First-principles data

InGa₂As₂Sb (space group #44) by GGA-PBE → volume 28 Å³/atom